First-principles data

## hexagonal CdS, -1.6% (0001) biaxial strain
DFT-PBEsol results
calculated band gap E$_g$: 0.94 eV
experiment: unstrained CdS (P63mc): band gap = 2.5 eV (298 K)

## TiGe in F-43m, pressure: 4 GPa
SCAN results
calculated band gap E$_g$: 0.26 eV

## 3C-SiC in F-43m, +3% biaxial strain in (111), no Poisson relaxation
GW (G₀W₀@PBE) results
calculated band gap E$_g$: 2.05 eV
experiment: unstrained SiC (3C, F-43m): band gap = 2.2 eV (298 K)

## Cu2InAlS4 in P-3m1
DFT-HSE06 results
calculated band gap E$_g$: 2.24 eV

## EuTe in Fm-3m
r2SCAN+rVV10 results
calculated band gap E$_g$: 0.00 eV
experiment: band gap = 2.0 eV

## CaPbAl4Se8 in P422
HSE06@PBE results
calculated band gap E$_g$: 3.29 eV

## ZnSiP2 in Pmn21
DFT-r2SCAN results
calculated band gap E$_g$: 0.00 eV
experiment: ZnSiP2 (chalcopyrite, I-42d): band gap = 2.07 eV (298 K, pseudodirect, possibly indirect)

## PtNi$_5$ in Cmmm, ferromagnetic
DFT-PBE results
calculated band gap E$_g$: 0.00 eV

## W2Se3Te in P3m1, +1.2% uniaxial strain along [1-100]
rev-vdW-DF2 results
calculated band gap E$_g$: 0.80 eV

## FeGa$_3$ in P4$_2$/mnm, +1.2% (001) biaxial strain
PBE0 results
calculated band gap E$_g$: 1.55 eV

## LaAlO$_3$ in Imma, +2.4% (001) biaxial strain
HSE06@PBE results
calculated band gap E$_g$: 5.46 eV
experiment: unstrained LaAlO3 (perovskite, R-3c): band gap = 5.6 eV

## Ge2ZrHfO6 in P4/mmm
mBJ results
calculated band gap E$_g$: 2.24 eV

## PrBi$_2$O$_4$Br in P4/mmm, same cell size and shape as PrBi$_2$O$_4$I
DFT-PBEsol results
calculated band gap E$_g$: 0.00 eV

## Li8TiO6 in P63cm
DFT-PBEsol results
calculated band gap E$_g$: 4.14 eV

## Ir$_2$Co$_3$ in Immm, -1.5% (001) biaxial strain
DFT-r2SCAN results
calculated band gap E$_g$: 0.00 eV

## LaCuSbO in P4/nmm
DFT-r2SCAN results
calculated band gap E$_g$: 0.00 eV